At the DFT (r2SCAN) level, SnRu5Hf4(101) (P4/mmm) (9.5 Å film) shows a work function of 3.60 eV.